First-principles data

- amorphous SiO2 surface with 4.1 OH nm⁻², etch step (*O)3Si(OH) + HF(g) + H2O(g) → (*O)3SiF + H2O(g) + H2O(g) (HF replacing OH, with H2O as the proton's relay), starting geometry around one Si atom: Si-O bonds of 1.59, 1.61, 1.64 and 1.65 Å, in a cell of 1.45 nm²: ωB97M-V//r2SCAN+rVV10 with a CCSD(T) cluster correction (remark: not checked against measurements; one patch of a glass that a learned potential made; one site of one small amorphous model; the surface is metastable, as it has a lower form) coadsorption energy of the two molecules before reaction (negative = bound) -1.16 eV, ΔE_rxn (separated reactants → separated products) -0.30 eV, energy of the adsorbed products relative to the separated reactants, before desorption -0.89 eV, ΔE_des for both gaseous products 0.60 eV